First-principles data

| Crystal | Space group | Theory | Calculated band-gap energy [eV] |
|---|---|---|---|
| InGaTe₂ | I222 | DFT (PBEsol) | 0.00 |